Simulation summary

## AlGaTe3 [Cc]
DFT-HSE06 results
remark: doubtful: it includes the strain energy of another functional's geometry
ΔE_mix vs. Imm2 Al2Te3 and Imm2 Ga2Te3: 0.433 meV per atom

## ordered Al1.5Ga0.5Te3 [P1]
DFT-HSE06 results
remark: doubtful: it includes the strain energy of another functional's geometry
ΔE_mix vs. Imm2 Al2Te3 and Imm2 Ga2Te3: 0.378 meV per atom